Computed values

RPBE//rev-vdW-DF2 gives SiH3SiH2SiH2* → SiH3SiH2* + SiH2* on the Si-terminated TiSi(210) surface (b < c < a) (remark: an adsorbate has partly split) a forward activation barrier from the adsorbed reactant of 0.78 eV. rev-vdW-DF2 gives the band of the C-H stretch of CH3 bonded to N (the higher in wavenumber of 2 such; 3 modes per cell) at the reacting site after the step O-H* + SiMe2(NMe2)2 → O-SiMe(NMe2)2* + CH4 on a-SiO2 terminated by OH at an areal density of 4.1 nm⁻² (slab model with a cell area of 1.5 nm²) (remark: such values missed their lab check in r2SCAN+rVV10; one small patch, and a learned potential made the glass; the product may have lower forms) a harmonic freq. (intensity-weighted avg.) of 2960 cm-1.